First-principles data

palladium cluster (n = 2) on a bare AlN(10-10) substrate, lowest in energy among the flat-lying isomers by r2SCAN+rVV10 -> shortest Pd-Pd internuclear distance in the cluster 2.79 Å, nearest-neighbour distance to surface N 2.10 Å, cluster charge by Bader (QTAIM) partitioning -0.52 e, μ_spin(cluster), Hirshfeld 0.0 μ_B, adhesion energy relative to the free cluster frozen in its supported geometry (positive = bound) 5.26 eV
Pd_4 cluster adsorbed on Ru(0001), lowest in energy among the flat-lying isomers by r2SCAN+rVV10 -> shortest Pd-Pd internuclear distance in the cluster 2.77 Å, nearest-neighbour distance to surface Ru 2.60 Å, cluster charge by Bader (QTAIM) partitioning -0.59 e, μ_spin(cluster), Hirshfeld 0.0 μ_B, adhesion energy relative to the free cluster frozen in its supported geometry (positive = bound) 11.71 eV
5-atom Pd nanocluster on ML h-BN, lowest in energy among the flat-lying isomers by r2SCAN+rVV10 (remark: the flat form may be barely stable, or a saddle) -> shortest Pd-Pd internuclear distance in the cluster 2.60 Å, nearest-neighbour distance to surface B 2.21 Å, cluster charge by Bader (QTAIM) partitioning 0.07 e, μ_spin(cluster), Hirshfeld 1.7 μ_B, adhesion energy relative to the free cluster frozen in its supported geometry (positive = bound) 1.77 eV
palladium cluster (n = 4) on a bare GaN(10-10) substrate, lowest in energy among the flat-lying isomers by r2SCAN+rVV10 -> shortest Pd-Pd internuclear distance in the cluster 2.58 Å, nearest-neighbour distance to surface N 2.00 Å, cluster charge by Bader (QTAIM) partitioning -0.08 e, μ_spin(cluster), Hirshfeld 1.4 μ_B, adhesion energy relative to the free cluster frozen in its supported geometry (positive = bound) 8.77 eV
Pd_5 cluster adsorbed on Cu(111), lowest in energy among the flat-lying isomers by r2SCAN+rVV10 -> shortest Pd-Pd internuclear distance in the cluster 2.69 Å, nearest-neighbour distance to surface Cu 2.44 Å, cluster charge by Bader (QTAIM) partitioning -0.84 e, μ_spin(cluster), Hirshfeld 0.0 μ_B, adhesion energy relative to the free cluster frozen in its supported geometry (positive = bound) 11.84 eV
palladium cluster (n = 6) on a bare theta-phase TaN(0001) substrate with an tantalum-terminated surface, lowest in energy among the flat-lying isomers by PBEsol -> shortest Pd-Pd internuclear distance in the cluster 2.86 Å, nearest-neighbour distance to surface Ta 2.58 Å, cluster charge by Bader (QTAIM) partitioning -3.59 e, μ_spin(cluster), Hirshfeld 0.0 μ_B, adhesion energy relative to the free cluster frozen in its supported geometry (positive = bound) 23.89 eV
5-atom Pd cluster supported on α-cristobalite SiO2(101) with a single-silanol density of 4.9 nm⁻², lowest in energy among the flat-lying isomers by r2SCAN+rVV10 (remark: may include a change of the surface itself; the flat form isn't level) -> shortest Pd-Pd internuclear distance in the cluster 2.52 Å, nearest-neighbour distance to surface O 2.22 Å, cluster charge by Bader (QTAIM) partitioning 0.11 e, μ_spin(cluster), Hirshfeld 2.0 μ_B, adhesion energy relative to the free cluster frozen in its supported geometry (positive = bound) 2.27 eV
cluster of 4 Pd atoms on a MoS2 monolayer, lowest in energy among the flat-lying isomers by r2SCAN+rVV10 -> shortest Pd-Pd internuclear distance in the cluster 2.85 Å, nearest-neighbour distance to surface S 2.25 Å, cluster charge by Bader (QTAIM) partitioning 0.55 e, μ_spin(cluster), Hirshfeld 0.0 μ_B, adhesion energy relative to the free cluster frozen in its supported geometry (positive = bound) 6.49 eV
Pd_2 cluster adsorbed on Mo(110), lowest in energy among the flat-lying isomers by r2SCAN+rVV10 -> shortest Pd-Pd internuclear distance in the cluster 2.84 Å, nearest-neighbour distance to surface Mo 2.54 Å, cluster charge by Bader (QTAIM) partitioning -1.06 e, μ_spin(cluster), Hirshfeld 0.0 μ_B, adhesion energy relative to the free cluster frozen in its supported geometry (positive = bound) 8.60 eV